* amorphous InGaZnO4 of low density (5.53 g/cm³), Ga atom (bonded to 4 O at 1.77 to 1.92 Å), defect-free, quenched sample 2: r²SCAN (remark: such values missed their lab check; a learned potential made the glass) ⁷¹Ga quadrupolar coupling constant C_Q 21.2 MHz, quadrupole asymmetry parameter η 0.69